First-principles data

formula & system & theory & Bader atomic charge q(Cu) in the electronic ground state [e] & Bader charge of Cu with the core hole (hole charge included) [e] \\
\hline
pristine Cu(111) & surface Cu atom (bonded to 9 Cu, and to Ga of the adsorbate; 0.1 Å below the adsorbate-free surface's top heavy atom) beside intact adsorbed GaF3, areal coverage of 1.14 per square nanometer & r2SCAN on r2SCAN+rVV10 geometries & -0.21 & 0.29 \\